First-principles data

gas-phase reaction ScI2 → ScI + I | PBE0-D3(BJ) | reactant Sc-I distance to the leaving group 2.669 Å | cumulative Wiberg-Mayer bond order of the leaving ligand to the remaining fragment 0.88 | relaxed force constant of the breaking bond 122 N/m | Bader charge of the leaving ligand in the reactant -0.70 e | electronic dissociation energy to frozen fragments 394 kJ mol⁻¹